First-principles data

- BaIr2Sn2 (I4/mmm), NM calculation: r2SCAN bulk modulus 77 GPa
- hexagonal Laves phase ScRu2: PBE bulk modulus 191 GPa
- GdPt2Si2 (P4/nmm): PBE bulk modulus 150 GPa
- CuZnBeBS4 (I-4), NM calculation: PBE bulk modulus 94 GPa